Calculated properties

hydroxylated α-cristobalite SiO2(101) (single silanols, 4.9 OH/nm²), band of the Hf-O stretch of OH bonded to Hf (mixed with the bend of OH bonded to Hf; the 2nd highest in wavenumber of 3 such; one mode per cell) at the reacting site before the step Hf-O-H* + ZnEt2 → Hf-O-ZnEt* + C2H6 (earlier: HfCl4 binds at O-H and loses Cl as HCl, then H2O replaces the grafted group's Cl with OH, releasing HCl (three times)), A_cell = 1.6 nm² by DFT-PBEsol (remark: not checked against measurements; less sure, as it couples to atoms that were held; rough, from few k-points) → infrared intensity (per cell, summed over both in-plane directions) 58 km/mol